Ca on Al's site in alpha-Al2O3 (R-3c) (charge +1, spin 1, about C1 symmetry, nucleus: O with 4 Al at 1.87 to 2.16 Å and 1 O at 2.14 Å, with the most spin, mean of 2 alike) was studied in HSE06 hybrid DFT, where its principal ¹⁷O hyperfine value (smallest in size) equals 8.93 MHz, its principal ¹⁷O hyperfine value (middle in size) equals 9.05 MHz, its principal ¹⁷O hyperfine value (largest in size) equals -106 MHz and its core-polarization part of the isotropic ¹⁷O hyperfine coupling equals 32.3 MHz.